optB86b-vdW predicts that a N_{O} center in RbAgO2 [Pmmm, orthorhombic] (on 1 of 16 sublattice sites) has a calculated largest Eg near the Fermi energy of 0.772 eV and a calculated HOMO-LUMO energy gap ΔEHL of 0.772 eV.

B3PW91 predicts that CsSnF2Br [Cm] has a calculated largest Eg near the Fermi energy of 4.230 eV and a calculated HOMO-LUMO energy gap ΔEHL of 4.230 eV.

HSE06+D3(BJ) gives Mo4S7Te [P3m1, trigonal] a calculated largest Eg near the Fermi energy of 0.533 eV and a calculated HOMO-LUMO energy gap ΔEHL of 0.533 eV.

DD-r2SCANH predicts that zinc-blende ZnSe [F-43m, cubic] has a calculated largest Eg near the Fermi energy of 2.830 eV and a calculated HOMO-LUMO energy gap ΔEHL of 2.830 eV. In the lab, ZnSe (F-43m) shows a band gap of 2.7 eV (zincblende, 298 K).

GW (G₀W₀@HSE06) gives a N_{O} center in NaLiSeO4 [I-4, tetragonal] (25% N-doped) a calculated largest Eg near the Fermi energy of 4.865 eV and a calculated HOMO-LUMO energy gap ΔEHL of 4.865 eV.

revPBE0 predicts that an As_{Sb} center (site 4 of 6) in In5GaSb6 [Cm, monoclinic] (on 1 of 18 sublattice sites) has a calculated largest Eg near the Fermi energy of 0.516 eV and a calculated HOMO-LUMO energy gap ΔEHL of 0.516 eV.

HSE06 gives CdPdPt2O6 [Cmmm] a calculated largest Eg near the Fermi energy of 2.024 eV and a calculated HOMO-LUMO energy gap ΔEHL of 2.024 eV.

HSE06 gives a neutral P vacancy in CrVP2O8F2 [P-1] (28-atom cell) a calculated largest Eg near the Fermi energy of 2.163 eV, a calculated HOMO-LUMO energy gap ΔEHL of 2.163 eV, a net spin magnetic moment per cell of 1 μ_B and a maximum atom-resolved spin moment of 1.110 μ_B.